| formula | symmetry | system | method | result | measured |
|---|---|---|---|---|---|
| ZnGa2Te2S2 | P1 | electrons | HSE06 + spin-orbit coupling | maximum S²σ/τ at 300 K 9.2 ×10¹⁰ W/(m K² s); maximum S²σ/τ at 600 K 32 ×10¹⁰ W/(m K² s); maximum S²σ/τ at 900 K 57 ×10¹⁰ W/(m K² s) | - |
| h-boron nitride | - | - | r²SCAN and r²SCAN+rVV10 | total (electronic + ionic) dielectric constant 5.2 | static permittivity = 4.1 (hexagonal, ceramic) |